First-principles data

With r2SCAN on r2SCAN+rVV10 geometries, we obtain for the reaction Si-O + H2O → Si-OH + H-O of one molecule with one Si-O bond in amorphous La2Si2O7 (mean over 3 typical bonds) (remark: barely checked against measurements; a learned potential made the glass; probably about 0.2 eV too low, to judge by coupled cluster on molecules; the search is unsure in glasses with a metal; at some sites the attacked bond doesn't fully break; a higher saddle may lie on the way; at some sites a higher saddle may lie on the way) an E$_{TS}$ (vs. free gas + empty glass) of 1.31 eV.
Calculations on the product-side complex on the gas-phase ligand-exchange pathway from MoO$_{2}$Br$_{2}$ + AlH(CH$_{3}$)$_{2}$ to MoH(O)$_{2}$Br + Al(CH$_{3}$)$_{2}$Br (2S+1 = 1) with ωB97M-V//ωB97X-D3(BJ) (remark: not checked against measurements) yield a H$_{rel}$ (298 K, separated reactants as zero) of -162.1 kJ/mol.
With r2SCAN ΔSCF on r2SCAN+rVV10 geometries, we obtain for a C atom (bonded to O and Co; C-O 1.18 Å, C-Co 1.67 Å) of intact adsorbed CoCp(CO)2 on non-crystalline Al$_{2}$O$_{3}$ carrying 7.2 fluorine atoms per nm² of surface (surface coverage 0.90 nm⁻²) (remark: not checked against measurements; one small patch, and a learned potential made the glass; the surface is metastable, as it has a lower form; a bond of the surface opens) a core-level C 1s binding-energy shift (relative to C bonded to O and Co in gaseous CoCp(CO)2) of 0.65 eV, an initial-state part of the C 1s shift (relative to C bonded to O and Co in gaseous CoCp(CO)2) of 1.85 eV and a final-state (screening) part of the C 1s shift (relative to C bonded to O and Co in gaseous CoCp(CO)2) of -1.20 eV.
With RPBE, we obtain for the bcc Mo(110) / 7 atomic planes of N-terminated rock-salt TiN(111) / bcc Mo(110) junction (listed from the bottom up, matched at 10:9:10 surface cells, strained by up to 0.9%, close-packed rows parallel) (remark: the same calculation in r2SCAN missed its lab check; an idealized interface) a W$_{ad}$ between the TiN and the upper Mo of 3.88 J m-2.
Calculations on the gas-phase dissociation iPr-fmd → (CH3)2CHNCNCH(CH3)2 + H (parent molecule: the neutral radical of the N,N'-diisopropylformamidinato ligand) with B2GP-PLYP-D3(BJ)//ωB97X-D3(BJ) (remark: not checked against measurements) yield a bond strength (BDE, 0 K) of 1.22 eV.
With detailed balance with unit sticking on optB88-vdW//rev-vdW-DF2, we obtain for C$_{2}$H$_{4}$* on Ru(10$\bar{1}$1) (remark: the same calculation in rev-vdW-DF2 missed its lab check on binding energies) a log10(k$_{d}$/s⁻¹) for desorption at 200 °C of 0.8, a log10(k$_{d}$/s⁻¹) for desorption at 300 °C of 3.6 and a log10(k$_{d}$/s⁻¹) for desorption at 400 °C of 5.5.
Calculations on the reaction HfCp(NMe2)3 → Hf(C5H5)(NMe2)2* + NMe2* (HfCp(NMe2)3 = (cyclopentadienyl)tris(dimethylamido)hafnium) at a full inhibitor layer of hexafluoroacetylacetone (enol) (bound by Hhfac → C5HO2F6* + ½ H2; 2.7 per nm²), less one molecule per cell, on Cu (111), bare (1.48 nm² slab cell, gas phase at 10 Pa) with transition-state theory on optB88-vdW//r2SCAN+rVV10 (remark: not checked against measurements; an unconfirmed saddle; the inhibitors move aside, over an unknown barrier; the product can fall back, so it assumes a further step that takes 1 s; with estimated vibrations) yield a log10 of net reaction events per site per second at 150 °C, disregarding competing reactions of -16.8, a log10 of net reaction events per site per second at 250 °C, disregarding competing reactions of -16.3 and a log10 of net reaction events per site per second at 350 °C, disregarding competing reactions of -16.4.
Calculations on a zirconium-for-hafnium substitution adjacent to a hydrogen interstitial in monoclinic hafnia [P2$_{1}$/c, #14] (charge -1, atom: Hf with 1 H at 2.00 Å and 7 O at 2.05 to 2.30 Å, 2.0 Å from the defect) with PBEsol ΔSCF on r2SCAN geometries (remark: such values missed their lab check, which had only other elements; the frozen core may make Hf's shifts 10 to 20% too large) yield an E$_{B}$(Hf 4f) − E$_{B}$(Hf 4f, perfect crystal) of -0.51 eV.
Calculations on an In atom (bonded to 4 O at 2.01 to 2.13 Å) in amorphous In-Ga-Zn oxide (In:Ga:Zn = 2:1:1) (defect-free, quenched sample 1) with r²SCAN (remark: such values missed their lab check, which had only other elements; a learned potential made the glass) yield a C_Q(¹¹⁵In) of 207 MHz and a quadrupolar asymmetry of 0.29.
Calculations on the etch step (*O)SiF3 + HCl(g) → *OH + SiClF3(g) (HCl breaking the last Si-O back bond) on OH-terminated SiO$_{2}$(101) (α-cristobalite, single silanols, 4.9 OH nm⁻²) (in-plane cell area of 1.63 nm²) with transition-state theory on HSE06-D3(BJ)//r2SCAN+rVV10 with a ωB97M-V cluster correction (remark: r2SCAN+rVV10 missed its lab check on barriers) yield a log10 of the reaction rate per free site in s⁻¹ from the gas phase at 1 Torr and 25 °C of -13.9, a log10 of the reaction rate per free site in s⁻¹ from the gas phase at 1 Torr and 250 °C of -7.1, a log10 of the reaction rate per free site in s⁻¹ from the gas phase at 1 Torr and 600 °C of -3.4, a base-10 logarithm of the first-order rate constant in s⁻¹ for reaction of the adsorbed reactant at 25 °C of -10.4, a base-10 logarithm of the first-order rate constant in s⁻¹ for reaction of the adsorbed reactant at 250 °C of -0.9 and a base-10 logarithm of the first-order rate constant in s⁻¹ for reaction of the adsorbed reactant at 600 °C of 4.1.
With ωB97M-V//ωB97X-D3(BJ), we obtain for gaseous WCl5(OiPr) (name: pentachloro(isopropoxo)tungsten) an energy change on structural relaxation of the anion after vertical electron attachment of -0.26 eV.
With ωB97M-V/SMD//B3LYP-D4 with no outer waters and a literature proton hydration energy, we obtain for the protolytic equilibrium [Ir(OH)$_{3}$(H$_{2}$O)$_{3}$] ⇌ [Ir(OH)$_{4}$(H$_{2}$O)$_{2}$]⁻ + H⁺ in aqueous medium (remark: this method missed its lab check; the method's mean absolute error on like measurements is 4.1 log units) an acid dissociation constant (pKa) at 25 °C of 10.1 and a standard Gibbs free energy of reaction at 25 °C of 57.7 kJ/mol.
With BEEF-vdW on rescaled rev-vdW-DF2 geometries, we obtain for one Ge dopant at a first-layer Mo lattice site of the Mo(110) slab (remark: the same calculation in rev-vdW-DF2 missed its lab check on pure metals) a ΔE$_{sub}$ (Ge from Ge(s), Mo to Mo(s)) of -1.49 eV and a seg. energy (ref. like site at depth 4.4 Å, negative favors this site) of -1.58 eV.
Calculations on gaseous SiMe(OMe) (name: methoxo(methyl)silicon) with PBE0-D3(BJ)//ωB97X-D3(BJ) (remark: not checked against measurements) yield a vertical ionization potential of 8.22 eV and an adiabatic ionisation potential (AIP) of 7.77 eV.
Calculations on wurtzite AlN with Ga on 8.33% of the cation sites (stress-free, one quasi-random Al44Ga4N48 cell, single domain) with HSE06 (remark: the same calculation in r2SCAN+rVV10 missed its lab check) yield a d33 of 4.9 pm/V, a d31 of -2.0 pm/V, a d15 of -2.7 pm/V and an effective thin-film piezoelectric constant d33,f, clamped in plane, along c of 3.73 pm/V.
With r2SCAN on r2SCAN+rVV10 geometries, we obtain for the reaction Si-C + H2O → Si-OH + H-C of one molecule with one Si-C bond in amorphous SiOCN with 11% H (modelled as Si40O40N18C10H14) (lowest found in a search over such bonds) (remark: the same calculation in r2SCAN+rVV10 missed its lab check on reaction energies; the glass is a bond-switching model) an energy of reaction from the separated gas molecule and glass, negative when energetically favored of -2.96 eV.
Calculations on the reaction Mg(NMe2)* + Cl* → Mg vacancy + MgCl(NMe2)(g) at a top Mg atom (originally bonded to 5 Cl) on MgCl2(10-14) (1.56 nm² cell) with rev-vdW-DF2//r2SCAN+rVV10 (remark: not checked against measurements) yield an energy required for desorption of the etch product of 3.55 eV.
With r2SCAN with HSE06 band edges, we obtain for a manganese-for-silicon substitution in zinc-blende GeSi [F$\bar{4}$3m, #216] (chemical potentials referenced to the elemental phases) (remark: not checked against measurements) an E$_{form}$ (E$_{F}$ at midgap) of 1.42 eV and a ground-state defect charge for E$_{F}$ − E$_{V}$ = E$_{g}$/2 of 0.00 e.
Calculations on titanium-doped Hf$_{0.5}$Zr$_{0.5}$O$_{2}$, monoclinic P21/c polymorph, 6.25% cation-site doping (Hf$_{15}$Zr$_{15}$Ti$_{2}$O$_{64}$ SQS supercell, one configuration, matched to the polar phase's (111) plane at +1% biaxial strain, own lowest-energy orientation) with r2SCAN+rVV10 (remark: not checked against measurements) yield a ⟨ε^S⟩, static relative permittivity of 21.2, a static permittivity normal to the film at fixed strain, with its long axis at about 55° to the film's normal, its twofold axis at about 55° to the film's normal and the normal within its obtuse angle of 22.8, a tr(ε$_{∞}$)/3 of 5.03, a smallest principal component of the clamped static dielectric tensor of 17.9, an intermediate principal component of the static permittivity tensor (clamped) of 22.3 and a largest principal low-frequency dielectric constant, clamped (fixed strain) of 23.6.
With ωB97M-V//ωB97X-D3(BJ), we obtain for the reaction Cr(OH)⁺(g) → Cr⁺(g) + OH(g) (remark: not checked against measurements) a dissociation energy (T = 0 K) of 2.92 eV.
Calculations on substitutional tellurium in diamond-cubic germanium [Fd$\bar{3}$m, #227] (defect charge +2, concentration 1e20 cm⁻³, carrier-phonon scattering not included) with r2SCAN + T-matrix and Boltzmann transport (remark: this method missed its lab check on dopants that give free carriers) yield an average phonon-defect scattering rate at 0.5 THz due to the mass difference only of 0.0065 ns⁻¹, an average phonon-defect scattering rate at 1 THz due to the mass difference only of 0.13 ns⁻¹, an average phonon-defect scattering rate at 1.5 THz due to the mass difference only of 1.2 ns⁻¹, an average phonon-defect scattering rate at 2 THz due to the mass difference only of 13 ns⁻¹, an average phonon-defect scattering rate at 3 THz due to the mass difference only of 10 ns⁻¹ and an average phonon-defect scattering rate at 4 THz due to the mass difference only of 3.6 ns⁻¹.
With one-shot HSE06 on r2SCAN+rVV10 orbitals and geometries, we obtain for an unsupported ultrathin film of rutile-phase TiO$_{2}$ (P42/mnm) consisting of 6 cation planes parallel to (110) (no adsorbates) (remark: not checked against measurements; one-shot gaps come out too wide in this compound; the k-mesh can miss a band edge) a depth of the conduction band minimum below the vacuum level, averaged over both faces of 4.34 eV and a calculated E$_{gap}$ (counting any surface states) of 4.0 eV.
Calculations on a free-standing 1.73 nm diameter [111] nanowire of Nb [Im-3m] (37 atoms per repeat) with r²SCAN (remark: magnetic here, unlike the bulk, perhaps spuriously) yield a mean relative bond-length change Δd/d$_{0}$ on relaxing the ideal bulk-truncated structure of -1.5 % and a maximum internuclear distance across the wire of 15.7 Å.
With PBEsol, we obtain for tetragonal-phase ZrO$_{2}$ with space group P42/nmc (at zero stress) a shortest edge length of the pseudo-cubic unit cell of 5.069 Å, an intermediate pseudo-cubic cell parameter of 5.069 Å and a length of the longest pseudocubic cell edge of 5.178 Å.